We ran HSE06 on r2SCAN geometries on the γ-line for a rigid shift of 1/2[1-10] on the (111) plane of SiC in F-43m (shuffle plane, p-type with a carrier density of 10×10²⁰ cm⁻³) (remark: not checked against measurements) and found that its unstable stacking fault energy γ_usf with relaxation only normal to the slip plane is 4103 mJ/m².

When a Zn atom (bonded to 4 O; 3.57 Å from the defect) at an O vacancy (charge 0; the missing O was bonded to 1 In and 3 Zn; nearest metals Zn at 1.6 Å, Zn at 1.7 Å, In at 2.2 Å, Zn at 2.6 Å and Zn at 3.1 Å) in amorphous In-Zn oxide (In:Zn = 1:5) is calculated with r²SCAN (remark: not checked against measurements; a learned potential made the glass; with the core hole its sign may differ), the initial-state Zn 1s core-level shift (CLS) from the mean Zn binding energy in the defect-free film is 0.22 eV and the ΔEB(Zn 1s, initial state) with respect to the same site in the defect-free cell is -0.07 eV.